Calculated properties

Formula	Space group	System	Theory	Remark	Result
La6CuGa5	#65	-	r²SCAN	-	resistivity times mean free path along worst axis 29.5 ×10⁻¹⁶ Ω m²
SrFe2O4	#14	-	r2SCAN+U shifted to the HSE06 gap	-	refractive index at long wavelengths 1.94; electronic permittivity 3.75; refractive index at 589 nm 2.00; birefringence at long wavelengths 0.015; birefringence at 589 nm 0.015; Abbe number 21
Ca2Mg3Cu4	#12	-	r²SCAN	-	plasma frequency 5.05 eV; rms Fermi velocity 7.19 ×10⁵ m/s; resistivity times mean free path 14.7 ×10⁻¹⁶ Ω m²; lowest plasma frequency 4.28 eV; highest plasma frequency 5.95 eV; resistivity times mean free path along best axis 11.2 ×10⁻¹⁶ Ω m²
Co(BF4)F	#15	-	HSE06	-	calculated least direct gap 5.04 eV
Hf2Cr4Ge5	#72	-	r²SCAN	-	field gradient Vzz (Hf) 7.18 ×10²¹ V/m²; field gradient's asymmetry (Hf) 0.27; quadrupole coupling size (Hf) 585 MHz; highest NQR line (Hf) 124 MHz
Ca4CuAuN2	Amm2	-	r²SCAN	-	states at Fermi level with spin-orbit coupling 0.08 per eV per atom
KFePdO4	P2/m	-	r2SCAN+U	-	electrons per atom (filled shells, O 2p) 5.0; band centre from the valence band top (filled shells, O 2p) -3.16 eV
GdRuO4	#15	-	r²SCAN	-	mean Bader charge (Gd) 2.22 e; mean Bader charge (Ru) 2.09 e; mean Bader charge (O) -1.08 e
Ba3Ca2Ge2N6	#15	-	r²SCAN	-	mean Bader basin volume (Ba) 25.7 Å³; mean Bader basin volume (Ca) 13.8 Å³; mean Bader basin volume (Ge) 9.6 Å³; mean Bader basin volume (N) 18.7 Å³
Tl3YBi2Se6	#12	-	r2SCAN+rVV10	-	electrons per atom (filled shells, Bi 6p) 2.3; electrons per atom (filled shells, Se 4p) 4.6; band centre from the valence band top (filled shells, Se 4p) -2.36 eV
Hg2TcF6	P-1	-	r2SCAN shifted to the HSE06 gap	-	onset of direct absorption at 1 per μm 3.23 eV; calculated onset above band gap 0.34 eV; onset of direct absorption at 10 per μm 3.93 eV; direct absorption at 589 nm 0.00 per μm; efficiency of an ideal solar cell 0.5 μm thick by direct absorption 2.3 %
YSb3O9	P21/m	121Sb Mössbauer spectrum	r²SCAN	-	mean isomer shift against InSb 8.38 mm/s
BaMgGeS4	#11	-	r2SCAN+rVV10	-	hole mass (along b) 0.45 m_e; hole mass (at 7° from a) 9.5 m_e; hole mass (at 7° from the normal to the ab plane) 28 m_e
LaNi2O4	#15	-	r2SCAN+U	-	hole mass (at 8° from the normal to the ab plane) 2.4 m_e; hole mass (at 8° from a) 7.6 m_e; hole mass (along b) 9.8 m_e
C10H4S4	#20	-	r2SCAN+rVV10	-	electron mass (along c) 5.2 m_e; electron mass (along a) 9.2 m_e; electron mass (along b) 14 m_e
HfAu2Zn3	#191	-	r²SCAN	-	permittivity at 633 nm (ε1) -3.0; permittivity at 633 nm (ε2) 16
Ag3TcCl7	#8	-	r2SCAN+rVV10 shifted to the HSE06 gap	-	calculated onset above band gap 0.15 eV; onset of direct absorption at 10 per μm 2.27 eV; direct absorption at 589 nm 0.32 per μm; efficiency of an ideal solar cell 0.5 μm thick by direct absorption 18.6 %
C4H14Br4N2Pb	#2	-	r2SCAN+rVV10	-	elastic constant (C44) 9.1 GPa; elastic constant (C55) 5.5 GPa; elastic constant (C66) 9.8 GPa; elastic constant (C14) 2.6 GPa; elastic constant (C15) 1.0 GPa; elastic constant (C16) 0.0 GPa
MgRh3	#139	-	r²SCAN	-	formation energy -0.23 eV/atom
Ba2In3Ga4Sn	#115	-	r²SCAN	-	field gradient Vzz (Ba) 2.25 ×10²¹ V/m²; field gradient's asymmetry (Ba) 0.27; quadrupole coupling size (Ba) 12.9 MHz; highest NQR line (Ba) 6.50 MHz; field gradient Vzz (Sn) -15.0 ×10²¹ V/m²; field gradient's asymmetry (Sn) 0.00
Sr5Ca	#65	-	r²SCAN	-	elastic constant (C11) 15.4 GPa; elastic constant (C12) 11.2 GPa; elastic constant (C13) 10.5 GPa; elastic constant (C22) 15.3 GPa; elastic constant (C23) 10.6 GPa; elastic constant (C33) 16.6 GPa
Pd6SbTe2	#107	-	r²SCAN	-	mean Bader basin volume (Pd) 16.9 Å³; mean Bader basin volume (Sb) 17.5 Å³; mean Bader basin volume (Te) 26.9 Å³
RbSrBiBr6	#163	-	r2SCAN+rVV10	-	mean Bader basin volume (Rb) 29.7 Å³; mean Bader basin volume (Sr) 19.7 Å³; mean Bader basin volume (Bi) 22.0 Å³; mean Bader basin volume (Br) 45.0 Å³
Sr2PdGe2	C2/m	-	r²SCAN	-	interband ε2 (3 eV) 8.5; interband ε2 (5 eV) 5.8
Li4Pd3	#139	-	r²SCAN	-	colour CIELAB (L*) 79; colour CIELAB (a*) 1; colour CIELAB (b*) 2; colour CIELAB (C*) 3
La2Pt4GaSi3	#115	-	r²SCAN	-	mean Bader charge (La) 1.65 e; mean Bader charge (Pt) -1.45 e; mean Bader charge (Ga) 0.49 e; mean Bader charge (Si) 0.67 e
AuInAl	#129	-	r²SCAN	-	electrons per atom (filled shells, Au 5d) 9.5; band centre from the Fermi level (filled shells, Au 5d) -5.92 eV; electrons per atom (filled shells, In 5s) 1.1; band centre from the Fermi level (filled shells, In 5s) -5.90 eV; electrons per atom (filled shells, In 5p) 2.1; band centre from the Fermi level (filled shells, In 5p) -3.61 eV
SrPdCuSb2	#129	-	r²SCAN	metallic, and in good metals electrons carry most of the heat	bulk over shear modulus 3.50; longitudinal sound speed 3.76 km/s; transverse sound speed 1.71 km/s; mean sound speed 1.93 km/s; Debye temperature 202 K; minimum lattice thermal conductivity 0.49 W/(m K)
Pb2PtBr8	#12	-	r2SCAN+rVV10	-	electrons per atom (filled shells, Pb 6s) 2.0; band centre from the valence band top (filled shells, Pb 6s) -6.75 eV; electrons per atom (filled shells, Pb 6p) 1.4; electrons per atom (filled shells, Pt 5d) 8.3; band centre from the valence band top (filled shells, Pt 5d) -3.75 eV; electrons per atom (filled shells, Br 4p) 5.3
YRh2Al	#225	-	r²SCAN	-	electrons per atom (filled shells, Y 4d) 2.2; band centre from the Fermi level (filled shells, Y 4d) -3.25 eV; electrons per atom (filled shells, Rh 4d) 8.4; band centre from the Fermi level (filled shells, Rh 4d) -2.84 eV; electrons per atom (filled shells, Al 3p) 2.0; band centre from the Fermi level (filled shells, Al 3p) -3.43 eV
PdAu4In2	#65	-	HSE06	-	calculated band gap 0.00 eV
NiNTe	#14	-	r2SCAN+rVV10	-	quadrupole coupling size (N) 5.55 MHz; highest NQR line (N) 4.17 MHz; field gradient Vzz (Te) 19.5 ×10²¹ V/m²; field gradient's asymmetry (Te) 0.61